Simulation summary

Calculations on K2LaReN4 (space group I-4) with r²SCAN+SOC yield a mean electron effective mass of 0.92 m_e.
Calculations on GaAl4PSb4 (space group Imm2) with DFT-r2SCAN yield a mean electron effective mass of 0.17 m_e.
Calculations on IrPTe (space group P2_1/c) with optPBE-vdW yield a mean electron effective mass of 0.85 m_e.
Calculations on ZrTeS4 (space group P2/m) with HISS+SOC yield a mean electron effective mass of 0.29 m_e.
Calculations on CsKNa2Te2 (space group P-3m1) with DFT-PBEsol yield a mean electron effective mass of 0.21 m_e.
With DFT-PBEsol, we obtain for CaInO2Cl (space group C2/m) a mean electron effective mass of 0.40 m_e.
With r²SCAN+rVV10, we obtain for BaCaB4F16 (space group C2/m) a mean electron effective mass of 1.32 m_e.
Calculations on BaCuPS4 (space group I-4) with SCAN+rVV10 yield a mean electron effective mass of 1.66 m_e.
With DFT-r2SCAN, we obtain for Pb2Bi2AsPO10 (space group P1) a mean electron effective mass of 0.64 m_e.
With DFT (LDA), we obtain for an atomically thin sheet of ordered Sb2S1.5Se1.5 (space group Pmc2_1) (1 layer) a mean electron effective mass of 0.21 m_e.
With SG4, we obtain for Cs2SrSn2Se4 (space group C2/m) a mean electron effective mass of 0.33 m_e.
Calculations on Cs4BeAs2 (space group R-3m) with DFT-r2SCAN yield a mean electron effective mass of 0.33 m_e.
Calculations on YSc5Ga6O18 (space group P3) with DFT-PBEsol yield a mean electron effective mass of 0.42 m_e.
With TASK, we obtain for Cd4SeTe2S (space group Pm) a mean electron effective mass of 0.16 m_e.
Calculations on Sc2Ga3AlN6 (space group C2/m) with DFT-PBEsol yield a mean electron effective mass of 0.57 m_e.
Calculations on an atomically thin sheet of arsenic(III) selenide (space group P-3m1) (3 layers) with HSE06+D3 yield a mean electron effective mass of 0.10 m_e.
With DFT-r2SCAN, we obtain for InGa2P2Sb (space group Cm) a mean electron effective mass of 0.08 m_e.
Calculations on KNaCdSnS4 (space group I-4) with SCAN+rVV10 yield a mean electron effective mass of 0.31 m_e.
Calculations on Cu2ZrF8 (space group I422) with DFT-PBEsol yield a mean electron effective mass of 2.21 m_e.
With rVV10, we obtain for an atomically thin sheet of Mn2GeBr6 (space group C2/m) (2 layers) a mean electron effective mass of 1.49 m_e.
Calculations on K2CdSnS4 (space group I-42m) with TASK (remark: doubtful) yield a mean electron effective mass of 0.81 m_e.
With GFN1-xTB (tight binding), we obtain for W3Se5S (space group Cm) (remark: doubtful: it relaxed to a cell whose proportions differ from the given one's by over 8%) a mean electron effective mass of 0.62 m_e.
Calculations on an atomically thin sheet of BiRhBr6 (space group C2) (1 layer) with r²SCAN+D3(BJ) yield a mean electron effective mass of 2.92 m_e.
With HISS, we obtain for Cd5S3Te2 (space group R3m) a mean electron effective mass of 0.16 m_e.
With DFT-r2SCAN, we obtain for AgAlSiTeSe3 (space group P1) a mean electron effective mass of 0.24 m_e.
With SOGGA, we obtain for InGaSe3 (space group Cc) a mean electron effective mass of 0.13 m_e.
With r²SCAN+SOC, we obtain for Mg2MnI6 (space group P-31m) (remark: doubtful) a mean electron effective mass of 1.41 m_e.
Calculations on In2MnHfTiS6 (space group C2) with mBEEF yield a mean electron effective mass of 0.94 m_e.
Calculations on CsHgTlCl6 (space group P312) with GAM yield a mean electron effective mass of 0.85 m_e.
Calculations on In6AlGa3P4As6 (space group Pm) with DFT-r2SCAN yield a mean electron effective mass of 0.05 m_e.
Calculations on Sr4Ti2MoRuO12 (space group I4/mmm) with HSE12s yield a mean electron effective mass of 1.36 m_e.
With SOGGA, we obtain for Ra4Mg4SbP3H4 (space group P3m1) a mean electron effective mass of 0.36 m_e.